First-principles data

a free-standing (001) film of 6 cation layers cut from antipolar orthorhombic (Pbca) HfO2, indexed on a 10.0 × 5.2 × 5.0 Å cell, bare, doped with 2 Gd for Hf and 1 O vacancy per 52 Å² cell, dopants in the outermost cation layer by LDA on r²SCAN+rVV10 geometries (remark: the same calculation in r2SCAN+rVV10 missed its lab check; includes a rearrangement of a face with the dopants in the middle) => dopant segregation energy relative to the middle of the slab (negative = favorable) -0.651 eV per Gd
free-standing (111) slab of polar orthorhombic (Pca21) ZrO2 with 6 cation layers, c-polarized, +P face with 1 extra OH⁻ and −P face with 1 extra H⁺, doped 2 Gd for Zr with 1 O vacancy per 46 Å² cell, dopants at the −P surface by r²SCAN on r²SCAN+rVV10 geometries (remark: the same calculation in r2SCAN+rVV10 missed its lab check; includes a lasting rearrangement of the host; the doped film is only metastable with the dopants in the middle) => dopant segregation energy relative to the middle of the slab (negative = favorable) -0.636 eV per Gd